Computed values

We ran HSE06 on r2SCAN+rVV10 geometries on Hf0.75Zr0.25O2:Ga (6.25 cat%) in the monoclinic P21/c phase with compensating V_O on 1.56% of sites (zero pressure, one Hf23Zr7Ga2O63 SQS) (remark: not checked against measurements) and found that its highest occupied level relative to that of the polar Pca2_1 phase, aligned at the anions is 0.05 eV and its CBM position referenced to the CBM of the polar Pca21 phase, using anion alignment is 0.23 eV.
When a monovacancy complexed with F in an interstitial position in germanium (at the measured lattice, charge -1, spin 1, about Cs symmetry, nucleus: Ge with 4 Ge at 2.45 to 2.47 Å, 4.17 Å from the atom with the most spin, mean of 2 alike) is calculated with PBEsol on HSE06 geometries (remark: the ground state is unsure; probably depends on the cell's size; not a gapped ground state in this method), the local spin population from Voronoi analysis is 0.032 electrons.